Calculated properties

compound & symmetry & case & method & result \\
\hline
ZnBeS$_{2}$ & P-4m2 & temperature: 300 & Boltzmann equation in r²SCAN+rVV10 & average κ$_{L}$ at 300 K (BTE, r2SCAN) 29.20 W/mK; lattice thermal conductivity along the least conductive direction at 300 K (dispersion-corrected r2SCAN) 21.9 W/mK; ratio of maximum to minimum directional lattice thermal conductivity at 300 K from the Boltzmann transport equation with the r2SCAN functional 1.50; mean relative spectral width of the phonon modes at 300 K from Boltzmann transport theory at the r²SCAN level 0.59 %; Wigner coherence term as a fraction of the total lattice thermal conductivity at 300 K (r2SCAN, Boltzmann transport) 0.26 % \\
Pb$_{4}$MgSe$_{5}$ & I4/m & - & r²SCAN+rVV10 & bulk modulus 53 GPa \\
TaCr$_{2}$ & Fd-3m & (2 1 0) facet, spin-restricted & r²SCAN+rVV10 & specific surface energy 4.0 J/m² \\
KBaCeSbO$_{6}$ & F-43m & - & r2SCAN meta-GGA & shear modulus 76 GPa; E-modulus 193 GPa \\
LaPdAs & P6$_{3}$/mmc & - & DFT (PBEsol) & shear modulus 44 GPa; E-modulus 114 GPa \\
MnSi6C5N2 & Cmc21 & - & r2SCAN meta-GGA & bulk modulus 214 GPa \\
MoO$_{2}$ (molybdenum(IV) oxide) & P6$_{3}$/mmc & - & r²SCAN+rVV10 & shear modulus 62 GPa; E-modulus 156 GPa \\
TaWSi$_{4}$ & P4/mmm & - & r²SCAN+rVV10 & net magnetization 0.0 μB per atom \\
Ruddlesden-Popper SrLa2Al2O7 & I4/mmm & - & r2SCAN meta-GGA & formation enthalpy -3.5 eV per atom \\
ZnFeO$_{2}$ & P-4m2 & temperature: 300 & r²SCAN+U & r2SCAN+U four-phonon scattering fraction for heat-carrying modes at 300 K 30 %; mean free path at which the normalized cumulative κ$_{ph}$ reaches 0.5 at 300 K in r²SCAN+U BTE calculations 12.2 nm \\
In$_{2}$SeS$_{2}$ & I4$_{1}$md & - & derived from AMSET without the carriers' screening of phonons (r²SCAN's bands fitted to HSE06's, with spin-orbit coupling), and from the phonons' Boltzmann equation (r²SCAN+rVV10) & figure of merit zT at 900 K and optimal hole doping, with κ$_{l}$ scaled from its 300 K value 0.24 \\
Li$_{2}$Ni$_{3}$O$_{5}$ & R-3m & - & r2SCAN meta-GGA & density ρ 5.30 g/cm³; decomposition energy (negative if stable) 37 meV atom⁻¹; cohesive energy of the solid 4.58 eV per atom; density of states at the Fermi level 0.32 per eV per atom \\